Relaxed structures from a DFT study of the reaction B-O + H2 → B-H + H-O of one molecule with one B-O bond in borosilicate glass with four B to 15 Si (modelled as Si30B8O72)

They can include metastable forms, forms that only their symmetry keeps from distorting, and reference structures, such as a clean host or a free molecule. Many lattices were held, and may come from another functional. Learned potentials proposed many of the starting structures, and made any amorphous part.

A cell of the film with the gas or its products, at a minimum along the reaction's path (8 B, 2 H, 72 O and 30 Si atoms), relaxed in r2SCAN+rVV10:
112
Lattice="11.9836 0.0909 0.2505 0.0905 11.5842 0.0179 0.25 0.0179 11.8101" pbc="T T T"
Si 0.688 1.655 0.218
H 4.93 5.103 0.184
Si 3.209 8.224 0.162
Si 0.995 10.255 0.184
Si 10.085 10.15 0.284
O 11.068 1.906 0.363
O 8.92 2.792 0.537
H 5.517 5.388 0.542
O 6.68 7.925 0.523
O 1.079 0.175 0.732
O 2.255 9.412 0.689
O 11.538 9.758 0.926
B 10.088 2.43 1.152
O 1.306 2.767 1.189
Si 8.115 8.134 1.188
O 9.295 11.131 1.324
O 3.441 7.208 1.402
B 9.904 6.103 1.48
O 8.711 6.737 1.73
O 7.958 9.148 2.444
O 10.307 2.614 2.477
O 3.539 2.952 2.526
O 10.64 5.597 2.488
Si 1.923 3.03 2.643
Si 8.72 10.546 2.746
Si 3.607 7.421 2.998
O 5.894 3.932 3.069
O 1.494 4.532 3.09
O 5.456 1.331 3.395
O 3.352 8.97 3.355
O 7.709 11.561 3.45
Si 4.824 2.794 3.481
O 5.097 6.997 3.493
O 1.397 1.946 3.714
O 8.099 3.367 3.687
B 7.088 4.271 3.66
O 9.961 10.257 3.71
B 10.737 5.567 3.847
O 2.487 6.569 3.777
Si 9.677 3.086 3.888
B 2.117 5.293 4.043
O 0.322 11.19 3.978
O 5.386 10.416 4.149
Si 6.212 0.164 4.189
O 7.196 5.498 4.253
O 2.953 11.409 4.265
Si 3.83 10.06 4.426
Si 1.434 0.541 4.488
O 10.424 4.4 4.49
O 11.197 6.655 4.525
Si 5.939 6.418 4.752
O 9.931 1.848 4.87
Si 11.021 10.549 4.875
O 4.405 3.032 5.027
O 2.432 4.739 5.256
O 11.493 9.127 5.481
O 4.939 5.544 5.675
O 6.562 7.595 5.654
Si 10.8 7.681 5.704
O 9.193 7.855 5.677
O 6.473 0.5 5.763
Si 3.885 4.33 5.839
O 3.664 9.446 5.919
B 9.826 1.154 6.036
O 1.201 0.781 6.064
O 10.341 11.436 6.069
Si 7.825 8.22 6.44
O 7.628 9.819 6.49
Si 6.753 11.059 7.042
O 9.318 1.757 7.145
O 11.331 7.12 7.115
O 3.754 3.9 7.359
Si 3.873 9.893 7.467
Si 1.472 0.486 7.619
O 5.341 10.549 7.63
O 2.753 10.996 7.835
O 7.946 7.675 7.95
O 7.453 0.24 8.207
O 1.893 1.916 8.242
O 7.161 2.867 8.219
Si 8.241 1.647 8.337
O 1.54 7.256 8.33
O 3.757 8.615 8.442
Si 11.923 7.491 8.563
O 12.185 11.572 8.557
O 6.88 5.437 8.731
Si 3.727 4.392 8.883
O 3.758 5.997 8.912
O 11.532 9.017 8.945
Si 2.95 7.378 9.1
Si 7.497 6.839 9.24
Si 6.613 3.948 9.302
B 1.926 2.502 9.47
O 2.438 3.762 9.63
O 5.042 3.786 9.603
O 11.322 6.421 9.599
Si 11.867 10.431 9.651
O 8.969 1.801 9.786
O 6.378 7.699 10.033
O 9.972 4.207 10.201
O 8.758 6.562 10.212
O 1.197 10.221 10.363
O 1.472 1.798 10.528
Si 10.156 5.795 10.494
O 10.609 10.807 10.627
O 7.424 3.717 10.686
O 2.738 7.551 10.699
Si 8.924 3.096 10.771
B 6.086 8.144 11.285
O 4.902 8.796 11.5
O 10.616 5.942 12.028
O 9.425 8.83 11.956

A cell of the film after the reaction (8 B, 2 H, 72 O and 30 Si atoms), relaxed in r2SCAN+rVV10:
112
Lattice="11.9836 0.0909 0.2505 0.0905 11.5842 0.0179 0.25 0.0179 11.8101" pbc="T T T"
Si 3.126 8.15 0.111
Si 0.643 1.586 0.245
Si 0.89 10.166 0.169
Si 9.965 10.079 0.261
O 11.029 1.885 0.373
O 8.887 2.78 0.584
O 0.972 0.081 0.732
O 2.168 9.331 0.657
O 6.768 7.422 0.894
O 11.424 9.658 0.889
B 10.059 2.4 1.18
O 1.274 2.669 1.244
O 9.224 11.09 1.31
O 3.393 7.177 1.392
Si 8.196 8.028 1.367
B 10.189 6.131 1.496
H 6.177 7.118 1.605
O 9.122 6.847 1.968
O 10.974 5.495 2.398
O 10.291 2.562 2.506
O 3.556 2.907 2.488
O 7.952 9.121 2.541
Si 1.945 2.985 2.66
Si 8.705 10.54 2.765
O 5.913 3.901 3.023
Si 3.572 7.405 2.983
O 1.551 4.497 3.104
O 5.449 1.3 3.395
O 5.098 6.982 3.422
O 3.339 8.951 3.355
Si 4.837 2.771 3.451
O 7.705 11.552 3.488
B 7.09 4.26 3.635
O 8.104 3.366 3.719
O 9.985 10.302 3.687
O 1.455 1.945 3.786
B 10.866 5.554 3.768
O 2.502 6.543 3.811
Si 9.687 3.096 3.907
O 0.327 11.21 3.976
B 2.141 5.26 4.072
Si 6.195 0.138 4.207
O 7.18 5.509 4.191
O 5.381 10.381 4.151
O 2.956 11.374 4.315
O 10.435 4.44 4.434
O 11.216 6.69 4.434
Si 3.829 10.022 4.446
Si 1.446 0.524 4.528
Si 5.932 6.421 4.718
O 9.956 1.911 4.944
Si 11.024 10.572 4.87
O 4.421 3.04 4.992
O 2.434 4.721 5.296
O 9.181 7.916 5.546
O 11.497 9.141 5.459
O 4.933 5.551 5.642
O 6.558 7.609 5.602
Si 10.783 7.695 5.623
O 6.427 0.479 5.782
Si 3.905 4.312 5.841
O 3.673 9.382 5.929
O 1.177 0.732 6.098
B 9.82 1.168 6.076
O 10.331 11.447 6.065
Si 7.839 8.223 6.384
O 7.599 9.811 6.54
O 11.264 7.097 7.039
Si 6.711 11.054 7.076
O 9.294 1.734 7.195
O 3.82 3.842 7.355
Si 3.853 9.833 7.483
Si 1.43 0.406 7.649
O 5.296 10.537 7.65
O 8.059 7.585 7.842
O 2.688 10.889 7.848
O 7.38 0.281 8.23
O 1.496 7.314 8.219
O 1.884 1.819 8.282
O 7.167 2.935 8.259
Si 8.198 1.671 8.374
Si 11.872 7.457 8.485
O 3.763 8.55 8.459
O 12.12 11.513 8.562
O 6.842 5.514 8.804
Si 3.715 4.347 8.879
O 3.647 5.95 8.852
O 11.42 8.955 8.916
Si 2.868 7.34 9.059
Si 7.583 6.897 9.209
Si 6.608 4.012 9.35
B 1.922 2.427 9.497
O 11.372 6.324 9.512
O 2.439 3.687 9.62
O 5.037 3.824 9.643
Si 11.767 10.36 9.634
O 8.916 1.808 9.831
O 6.62 7.95 9.978
O 8.843 6.559 10.157
O 9.995 4.181 10.273
O 1.093 10.142 10.349
Si 10.217 5.776 10.476
O 1.465 1.75 10.572
O 10.499 10.726 10.602
O 7.423 3.773 10.732
O 2.612 7.482 10.66
Si 8.901 3.103 10.818
B 5.647 7.666 10.891
H 5.327 6.521 11.076
O 4.83 8.671 11.374
O 10.709 6.018 11.986
O 9.249 8.789 11.97

A cell of the film after the gas was taken out (8 B, 72 O and 30 Si atoms), relaxed in r2SCAN+rVV10:
110
Lattice="11.9836 0.0909 0.2505 0.0905 11.5842 0.0179 0.25 0.0179 11.8101" pbc="T T T"
Si 0.684 1.647 0.218
Si 3.223 8.225 0.157
Si 0.997 10.244 0.185
Si 10.088 10.149 0.288
O 11.063 1.895 0.367
O 8.92 2.796 0.542
O 6.682 7.917 0.521
O 1.083 0.167 0.727
O 2.255 9.398 0.694
O 11.539 9.752 0.93
B 10.086 2.426 1.156
O 1.299 2.759 1.193
Si 8.115 8.135 1.191
O 9.3 11.131 1.328
O 3.482 7.199 1.387
B 9.905 6.104 1.483
O 8.718 6.744 1.74
O 7.95 9.154 2.441
O 10.306 2.609 2.481
O 3.533 2.952 2.525
O 10.642 5.592 2.488
Si 1.917 3.026 2.646
Si 8.717 10.548 2.747
Si 3.626 7.415 2.987
O 5.89 3.942 3.061
O 1.488 4.526 3.096
O 3.362 8.964 3.341
O 5.455 1.339 3.391
O 7.706 11.568 3.445
Si 4.822 2.802 3.477
O 5.11 6.997 3.497
O 1.395 1.943 3.718
O 8.094 3.366 3.677
B 7.084 4.274 3.656
O 9.951 10.255 3.719
B 10.734 5.564 3.848
O 2.499 6.562 3.754
Si 9.67 3.085 3.889
B 2.121 5.292 4.038
O 0.312 11.189 3.979
O 5.384 10.423 4.142
Si 6.209 0.171 4.184
O 7.197 5.494 4.263
O 2.945 11.4 4.253
Si 3.83 10.057 4.415
Si 1.429 0.535 4.487
O 10.417 4.4 4.492
O 11.193 6.654 4.525
Si 5.944 6.418 4.76
O 9.918 1.85 4.876
Si 11.014 10.549 4.88
O 4.406 3.04 5.023
O 2.434 4.75 5.256
O 11.488 9.128 5.486
O 4.941 5.549 5.683
O 6.564 7.598 5.661
Si 10.799 7.679 5.706
O 9.192 7.85 5.68
O 6.473 0.504 5.758
Si 3.886 4.334 5.841
O 3.663 9.444 5.909
B 9.82 1.157 6.043
O 1.203 0.771 6.064
O 10.338 11.439 6.075
Si 7.828 8.226 6.443
O 7.635 9.826 6.484
Si 6.754 11.063 7.036
O 11.331 7.116 7.116
O 9.317 1.76 7.155
O 3.757 3.894 7.359
Si 3.876 9.89 7.457
Si 1.475 0.48 7.619
O 5.344 10.546 7.619
O 2.758 10.992 7.833
O 7.947 7.69 7.957
O 7.448 0.244 8.206
O 1.895 1.91 8.242
O 7.156 2.87 8.227
Si 8.236 1.65 8.343
O 1.538 7.265 8.332
O 3.763 8.611 8.43
Si 11.921 7.491 8.564
O 12.19 11.566 8.561
O 6.889 5.441 8.725
Si 3.724 4.392 8.882
O 3.752 5.997 8.9
O 11.522 9.015 8.946
Si 2.952 7.38 9.093
Si 7.501 6.843 9.24
Si 6.612 3.957 9.306
B 1.924 2.498 9.469
O 2.436 3.759 9.628
O 5.042 3.804 9.612
O 11.325 6.417 9.601
Si 11.868 10.426 9.654
O 8.955 1.804 9.796
O 6.374 7.691 10.035
O 9.967 4.209 10.202
O 8.762 6.569 10.21
O 1.199 10.205 10.365
O 1.465 1.797 10.528
Si 10.156 5.796 10.495
O 10.613 10.807 10.632
O 7.419 3.732 10.695
O 2.755 7.554 10.693
Si 8.917 3.102 10.778
B 6.091 8.15 11.284
O 4.912 8.812 11.498
O 10.612 5.942 12.03
O 9.423 8.832 11.959

A cell of the film with the gas or its products, at a minimum along the reaction's path (8 B, 2 H, 72 O and 30 Si atoms), relaxed in r2SCAN+rVV10:
112
Lattice="11.5515 0.1572 -0.0974 0.1577 11.8172 0.1142 -0.0971 0.1138 11.9483" pbc="T T T"
O 3.396 4.363 0.199
B 3.442 5.727 0.219
Si 1.012 6.827 0.332
Si 0.113 3.888 0.372
O 7.44 10.197 0.398
B 1.629 10.485 0.375
Si 8.772 11.09 0.407
O 0.307 10.748 0.567
O 6.893 4.688 0.663
O 8.277 0.767 0.853
O 2.49 6.45 0.896
O 4.965 9.652 0.965
O 2.341 9.779 1.303
O 0.139 7.531 1.505
O 9.799 10.402 1.461
B 11.127 10.682 1.601
O 0.205 3.845 1.986
Si 3.779 10.068 1.96
Si 6.764 4.214 2.201
O 3.868 11.671 2.248
Si 7.688 1.234 2.293
O 7.581 2.833 2.404
O 6.19 0.65 2.461
O 5.195 4.113 2.593
O 9.736 6.636 2.878
Si 11.241 7.238 2.91
O 0.156 10.632 2.922
O 7.469 5.32 3.123
Si 4.747 0.549 3.169
O 2.568 4.03 3.177
Si 0.992 4.34 3.321
O 8.685 0.634 3.41
O 3.963 9.289 3.373
O 0.728 5.937 3.511
O 4.146 1.959 3.621
Si 4.054 3.568 3.607
Si 8.826 5.733 3.864
O 11.227 8.477 3.936
Si 11.257 10.069 4.208
O 9.682 4.427 4.295
O 0.387 3.611 4.649
O 5.047 11.382 4.56
O 9.832 10.636 4.718
B 9.064 11.771 4.683
Si 4.43 9.897 4.812
O 4.336 4.104 5.091
B 10.725 4.077 5.118
O 8.41 6.548 5.194
O 0.809 10.236 5.415
O 5.59 8.995 5.473
O 8.353 0.429 5.723
O 3.132 10.008 5.769
B 1.989 10.765 5.809
O 1.849 0.239 6.159
O 6.284 5.333 6.27
O 10.561 4.043 6.471
Si 5.145 4.231 6.474
Si 7.591 6.224 6.557
O 5.841 2.83 6.891
Si 6.37 8.999 6.898
O 7.518 10.12 6.972
O 4.286 0.703 7.094
O 7.129 7.619 7.178
Si 2.701 0.944 7.338
Si 8.137 11.571 7.262
O 2.413 2.535 7.398
O 4.066 4.617 7.615
O 1.464 4.969 7.641
O 8.563 5.438 7.575
Si 10.099 4.974 7.714
Si 5.521 1.511 7.763
O 11.025 6.32 7.809
O 6.848 0.637 7.87
B 0.833 6.115 8.031
O 5.214 9.212 8.006
Si 2.654 3.983 8.086
O 9.404 11.552 8.263
O 1.545 7.166 8.521
O 2.276 0.256 8.736
O 10.273 4.154 9.092
O 1.073 9.747 9.085
O 5.056 1.882 9.262
O 5.339 7.001 9.421
Si 4.873 8.562 9.438
Si 9.759 0.335 9.564
O 11.369 0.351 9.569
Si 1.731 8.353 9.589
O 2.635 3.879 9.692
Si 1.372 11.226 9.708
O 9.271 1.849 9.793
O 3.303 8.657 9.756
Si 9.436 3.381 10.24
O 5.538 4.834 10.306
O 7.961 3.997 10.363
B 5.061 6.101 10.396
H 8.557 7.101 10.539
O 5.754 9.363 10.512
Si 4.991 1.556 10.843
O 9.289 11.266 10.871
O 1.053 7.928 11.007
Si 2.661 3.326 11.205
Si 6.604 4.028 11.207
O 2.094 11.01 11.153
H 8.601 6.931 11.265
O 5.45 11.846 11.319
O 3.513 1.969 11.354
O 6.076 2.533 11.547
O 4.278 6.53 11.452
O 1.155 3.036 11.694
O 10.166 3.578 11.677
O 0.213 5.543 11.813
Si 5.841 10.341 11.772

A cell of the film after the reaction (8 B, 2 H, 72 O and 30 Si atoms), relaxed in r2SCAN+rVV10:
112
Lattice="11.5515 0.1572 -0.0974 0.1577 11.8172 0.1142 -0.0971 0.1138 11.9483" pbc="T T T"
O 3.325 4.617 0.149
B 3.531 5.97 0.242
Si 0.972 6.898 0.243
Si 0.225 3.868 0.293
B 1.572 10.573 0.433
O 7.371 10.311 0.487
Si 8.729 11.166 0.485
O 0.264 10.88 0.644
O 7.305 4.372 0.767
O 2.497 6.737 0.75
O 4.885 9.702 0.939
O 8.318 0.831 1.001
O 11.627 7.761 1.306
O 2.267 9.838 1.351
O 9.764 10.403 1.474
B 11.073 10.745 1.657
O 0.351 3.746 1.907
Si 3.727 10.099 1.972
Si 6.907 4.115 2.294
O 3.82 11.699 2.274
O 6.151 0.649 2.46
Si 7.68 1.175 2.453
O 5.292 4.055 2.482
O 7.632 2.747 2.782
Si 11.252 7.271 2.811
O 9.722 6.732 2.853
O 11.619 10.843 2.897
Si 4.713 0.57 3.18
O 2.679 4.135 3.164
Si 1.078 4.356 3.225
O 7.503 5.315 3.178
O 0.745 5.944 3.317
O 3.943 9.321 3.385
O 8.604 0.404 3.518
Si 4.152 3.601 3.546
O 4.131 1.991 3.621
Si 8.853 5.828 3.869
O 11.348 8.452 3.901
Si 11.239 10.023 4.245
O 9.776 4.578 4.324
O 0.471 3.682 4.581
O 5.016 11.412 4.582
Si 4.379 9.937 4.832
O 9.771 10.416 4.799
B 8.955 11.516 4.773
O 4.566 4.143 5.003
B 10.846 4.198 5.091
O 8.394 6.668 5.185
O 5.523 9.025 5.523
O 0.744 10.253 5.476
O 3.074 10.056 5.772
B 1.921 10.793 5.864
O 8.327 11.927 5.909
O 1.753 0.253 6.253
O 6.709 4.905 6.281
Si 5.376 4.019 6.386
O 10.735 4.173 6.45
Si 7.689 6.147 6.546
O 5.847 2.507 6.715
Si 6.24 8.841 6.958
O 4.194 0.517 7.163
O 6.761 7.317 7.18
O 7.529 9.78 7.183
O 2.566 2.598 7.315
Si 2.657 0.981 7.378
Si 8.051 11.301 7.371
O 1.807 5.111 7.492
O 4.382 4.528 7.56
O 8.823 5.697 7.593
Si 5.477 1.314 7.739
Si 10.314 5.087 7.717
O 6.714 0.328 7.948
O 11.318 6.361 7.852
Si 2.897 4.037 8.005
B 1.13 6.196 7.969
O 5.083 9.089 8.062
O 9.339 11.434 8.328
O 1.807 7.278 8.45
O 2.174 0.476 8.834
H 5.785 6.678 8.789
O 10.425 4.187 9.045
O 1.225 9.839 9.024
O 5.057 1.885 9.188
Si 9.692 0.34 9.574
O 11.291 0.285 9.612
O 9.287 1.896 9.649
O 2.806 3.974 9.602
O 5.253 6.974 9.553
Si 1.766 8.42 9.588
Si 4.827 8.592 9.571
Si 1.355 11.3 9.745
O 3.305 8.679 10.029
Si 9.545 3.406 10.155
O 8.103 4.103 10.276
O 5.807 9.398 10.535
O 5.618 4.853 10.639
Si 5.089 1.613 10.785
O 0.88 7.953 10.865
O 9.179 11.389 10.931
B 5.629 6.24 10.987
Si 2.804 3.511 11.144
Si 6.817 3.971 11.237
O 2.041 11.073 11.202
H 6.705 6.703 11.282
O 5.376 11.874 11.269
O 3.724 2.213 11.399
O 6.357 2.419 11.373
O 1.291 3.103 11.544
O 10.293 3.513 11.593
O 0.241 5.557 11.822
O 4.568 6.699 11.821
Si 5.802 10.406 11.795

A cell of the film with the gas or its products, at a minimum along the reaction's path (8 B, 2 H, 72 O and 30 Si atoms), relaxed in r2SCAN+rVV10:
112
Lattice="11.3768 0.2237 0.1267 0.2234 11.6565 -0.1698 0.1243 -0.1699 11.7415" pbc="T T T"
O 10.208 5.295 0.428
Si 6.568 5.783 0.43
Si 9.422 6.699 0.389
O 5.607 2.53 0.57
Si 11.35 4.161 0.566
O 3.537 4.271 0.825
O 10.237 10.834 0.818
O 7.919 6.483 0.953
Si 6.377 1.195 1.107
O 10.202 7.76 1.33
Si 4.88 3.683 1.481
O 5.921 4.912 1.641
O 7.825 1.599 1.691
O 0.449 3.706 1.977
O 0.866 11.61 2.042
O 5.462 0.552 2.296
Si 10.797 11.117 2.309
O 2.813 0.823 2.488
B 2.079 11.56 2.672
O 4.45 2.92 2.842
Si 10.031 8.344 2.827
O 8.484 8.789 3.039
O 10.936 9.669 3.036
Si 4.257 1.311 3.055
Si 8.617 1.746 3.094
O 9.584 3.039 3.055
O 9.521 0.408 3.286
Si 11.076 3.508 3.474
O 2.288 10.599 3.609
O 10.394 7.197 3.899
O 0.435 2.078 4.15
O 6.958 6.95 4.177
O 7.558 1.998 4.308
Si 7.593 8.438 4.329
O 6.891 4.313 4.461
O 11.033 4.755 4.485
O 6.455 9.542 4.51
O 4.316 1.093 4.651
B 2.722 10.127 4.811
B 7.032 3.062 4.998
O 4.037 9.935 5.05
Si 10.312 6.079 5.059
Si 7.225 5.725 5.204
B 3.404 1.722 5.444
O 8.816 5.665 5.522
Si 0.67 1.492 5.641
O 2.237 1.078 5.748
O 8.52 8.412 5.668
O 1.821 9.753 5.761
Si 5.451 9.769 5.759
O 3.608 3.01 5.862
O 11.24 0.34 6.047
O 6.647 2.9 6.305
O 11.11 6.614 6.353
O 10.74 9.514 6.548
Si 0.533 10.381 6.485
O 6.35 5.999 6.551
O 5.965 11.073 6.58
O 0.293 2.627 6.717
O 5.53 8.506 6.79
Si 9.209 9.178 6.901
O 3.733 6.65 6.995
O 8.491 10.592 7.131
B 3.867 3.191 7.189
H 3.646 11.271 7.232
O 9.065 2.963 7.254
Si 5.303 6.986 7.316
B 3.091 5.529 7.426
H 3.569 10.59 7.512
Si 7.516 2.649 7.634
O 1.756 5.478 7.626
O 3.846 4.423 7.729
Si 0.218 5.917 7.695
Si 7.145 11.27 7.674
O 4.124 2.069 7.936
Si 10.523 3.274 7.895
O 0.878 10.685 8.033
O 7.272 1.148 8.137
O 9.076 8.26 8.234
O 10.703 4.843 8.252
O 7.046 3.635 8.83
O 5.455 6.854 8.933
O 11.398 7.331 8.909
O 6.724 10.575 9.072
O 10.684 2.378 9.219
O 2.17 0.88 9.271
Si 1.764 11.07 9.32
Si 3.594 1.624 9.4
Si 10.07 8.069 9.505
O 2.945 10.021 9.583
O 4.705 0.672 10.041
B 7.508 3.708 10.115
O 10.339 9.519 10.165
O 3.369 2.907 10.303
O 3.58 5.487 10.34
Si 4.615 6.732 10.33
B 3.834 9.318 10.322
Si 5.866 11.106 10.328
O 3.62 7.993 10.468
Si 9.873 2.073 10.584
O 8.469 2.859 10.586
O 9.431 7.095 10.621
O 0.828 11.04 10.633
O 9.558 0.49 10.666
O 6.987 4.66 10.911
O 4.953 9.888 10.87
Si 10.653 10.87 10.992
Si 2.971 4.214 11.117
O 1.366 4.267 11.306
O 6.864 11.612 11.49
O 5.623 6.687 11.598
O 10.825 2.593 11.79

A cell of the film after the reaction (8 B, 2 H, 72 O and 30 Si atoms), relaxed in r2SCAN+rVV10:
112
Lattice="11.3768 0.2237 0.1267 0.2234 11.6565 -0.1698 0.1243 -0.1699 11.7415" pbc="T T T"
Si 6.513 5.729 0.449
Si 9.304 6.764 0.425
O 10.093 5.362 0.469
Si 11.279 4.281 0.622
O 5.507 2.453 0.659
O 10.695 10.859 0.796
O 3.477 4.197 0.93
O 7.801 6.532 0.973
Si 6.331 1.142 1.17
O 10.022 7.839 1.393
O 7.805 1.58 1.646
Si 4.84 3.639 1.574
O 5.893 4.858 1.671
O 0.373 3.844 2.033
Si 10.931 11.109 2.373
O 5.52 0.551 2.46
O 1.053 11.419 2.467
O 2.871 0.895 2.662
B 2.351 11.444 2.845
Si 9.83 8.403 2.894
Si 8.631 1.774 3.021
O 4.519 2.934 3.008
O 9.48 3.144 2.97
O 8.29 8.893 3.116
O 10.779 9.681 3.115
O 9.611 0.49 3.152
Si 4.322 1.332 3.205
Si 10.954 3.596 3.482
O 3.004 10.442 3.527
O 10.168 7.243 3.957
O 0.24 2.124 4.113
O 6.908 6.923 4.188
O 7.591 1.962 4.28
Si 7.391 8.46 4.38
O 6.957 4.291 4.462
O 10.888 4.807 4.531
O 6.11 9.421 4.564
O 4.451 0.976 4.82
B 2.756 10.011 4.807
B 7.103 3.042 4.989
Si 10.2 6.133 5.123
H 5.28 0.662 5.229
Si 7.173 5.713 5.232
O 1.495 9.716 5.213
O 2.081 0.866 5.448
Si 0.58 1.435 5.531
O 8.731 5.731 5.671
O 8.28 8.53 5.742
O 3.779 9.824 5.693
O 11.041 0.338 5.948
B 3.31 1.283 6.021
Si 5.341 9.682 5.975
O 3.379 2.685 6.204
Si 0.426 10.342 6.235
O 6.712 2.857 6.295
O 11.061 6.673 6.37
O 6.228 5.946 6.524
O 10.617 9.492 6.456
O 5.993 11.044 6.607
O 0.346 2.526 6.702
H 3.723 0.584 6.882
Si 9.116 9.212 6.936
O 3.671 6.793 7.027
O 5.63 8.478 7.019
O 9.122 2.837 7.257
B 3.861 3.207 7.346
B 3.056 5.609 7.341
O 8.499 10.655 7.284
Si 5.267 6.934 7.38
O 3.888 4.552 7.512
O 1.73 5.497 7.576
Si 7.559 2.648 7.653
O 1.041 10.56 7.714
Si 11.564 6.129 7.809
Si 7.119 11.298 7.768
Si 10.584 3.205 7.869
O 7.184 1.189 8.211
O 10.71 4.791 8.175
O 9.056 8.278 8.259
O 4.345 2.424 8.369
O 7.182 3.714 8.815
O 2.312 0.764 8.948
O 11.348 7.269 8.945
O 5.449 6.658 8.966
Si 1.93 10.941 8.992
O 6.632 10.607 9.137
O 10.774 2.387 9.242
O 3.13 9.882 9.204
Si 3.557 1.624 9.517
Si 10.054 8.072 9.525
B 7.585 3.693 10.123
B 3.838 9.18 10.135
O 4.592 0.642 10.244
O 10.403 9.511 10.178
O 3.588 5.272 10.345
Si 4.549 6.579 10.319
O 3.562 7.863 10.332
O 1.037 10.92 10.346
Si 5.755 11.045 10.414
Si 9.96 2.081 10.604
O 2.952 2.686 10.551
O 8.508 2.782 10.564
O 9.753 0.483 10.732
O 9.355 7.156 10.655
O 4.86 9.763 10.844
Si 10.892 10.852 10.939
O 7.043 4.586 10.976
Si 2.867 4.131 11.234
O 1.3 4.464 11.425
O 5.518 6.575 11.613
O 6.746 11.494 11.609
O 10.852 2.682 11.818

A cell of the film after the gas was taken out (8 B, 72 O and 30 Si atoms), relaxed in r2SCAN+rVV10:
110
Lattice="11.3768 0.2237 0.1267 0.2234 11.6565 -0.1698 0.1243 -0.1699 11.7415" pbc="T T T"
O 10.702 2.854 0.131
Si 6.543 5.744 0.435
Si 9.346 6.777 0.399
O 10.196 5.409 0.452
O 5.615 2.475 0.607
Si 11.331 4.274 0.617
O 3.517 4.133 0.809
O 10.67 10.912 0.797
O 7.859 6.495 0.966
Si 6.425 1.172 1.155
O 10.024 7.888 1.353
Si 4.876 3.63 1.5
O 7.895 1.613 1.649
O 5.885 4.883 1.64
O 0.446 3.859 2.027
O 5.598 0.56 2.419
Si 10.941 11.124 2.373
O 1.069 11.429 2.429
O 2.932 0.83 2.49
B 2.384 11.433 2.749
O 4.509 2.914 2.902
Si 9.827 8.415 2.867
Si 8.689 1.798 3.047
O 9.584 3.142 3.024
Si 4.357 1.303 3.129
O 8.286 8.885 3.114
O 10.781 9.69 3.098
O 9.654 0.505 3.204
Si 11.057 3.618 3.5
O 3.012 10.466 3.502
O 10.187 7.227 3.893
O 0.405 2.179 4.159
O 6.837 6.956 4.189
O 7.634 2.006 4.276
O 6.862 4.297 4.407
Si 7.39 8.473 4.39
O 10.978 4.839 4.539
O 6.184 9.515 4.63
O 4.358 1.076 4.727
B 2.748 10.027 4.772
B 7.088 3.064 4.964
Si 10.191 6.138 5.078
Si 7.136 5.707 5.182
O 1.473 9.79 5.178
B 3.372 1.664 5.466
O 8.716 5.669 5.545
O 2.188 1 5.639
Si 0.643 1.528 5.618
O 8.34 8.429 5.715
O 3.753 9.798 5.656
O 3.511 2.947 5.92
O 11.132 0.429 6.034
Si 5.313 9.728 5.989
O 6.754 2.921 6.285
Si 0.439 10.378 6.253
O 10.978 6.721 6.359
O 10.593 9.576 6.437
O 6.248 5.923 6.525
O 0.371 2.644 6.747
O 5.789 11.07 6.765
Si 9.095 9.23 6.888
O 3.697 6.708 7.023
O 5.607 8.463 6.971
O 8.371 10.647 7.085
B 3.864 3.218 7.206
O 9.146 2.85 7.307
B 3.022 5.581 7.386
Si 5.286 6.925 7.364
O 1.682 5.55 7.533
Si 7.569 2.65 7.642
O 3.764 4.469 7.688
O 1.06 10.505 7.737
Si 7.069 11.304 7.739
Si 11.521 6.192 7.789
Si 10.586 3.279 7.917
O 4.302 2.188 7.998
O 7.199 1.184 8.175
O 10.662 4.87 8.199
O 9.043 8.367 8.259
O 7.142 3.691 8.812
O 2.328 0.743 8.918
O 11.342 7.348 8.913
O 5.471 6.692 8.958
Si 1.947 10.928 9.005
O 3.175 9.912 9.217
O 6.765 10.593 9.157
Si 3.631 1.597 9.344
O 10.823 2.477 9.291
Si 10.041 8.124 9.516
O 4.712 0.683 10.097
B 7.574 3.698 10.109
B 3.9 9.249 10.162
O 10.395 9.543 10.197
O 3.137 2.789 10.281
O 3.578 5.386 10.347
Si 4.591 6.643 10.325
O 3.631 7.939 10.379
O 1.053 10.924 10.357
Si 5.851 11.093 10.383
O 8.518 2.807 10.548
Si 9.971 2.116 10.619
O 9.364 7.166 10.627
O 9.778 0.515 10.695
O 4.913 9.859 10.854
Si 10.896 10.884 10.942
O 7.041 4.604 10.951
Si 2.924 4.133 11.118
O 1.342 4.347 11.342
O 5.58 6.625 11.602
O 6.838 11.549 11.572
